Computed values

B1 MgO, scandium-for-magnesium substitution (ScMg), charge 0, spin 1/2, about D4h symmetry | PBEsol on HSE06 geometries (remark: not a gapped ground state in this method) | total spin-up minus spin-down population of the Mg atoms: 0.30 electrons | total spin-up minus spin-down population of the O atoms: 0.30 electrons | total spin-up minus spin-down population of the Sc atoms: 0.40 electrons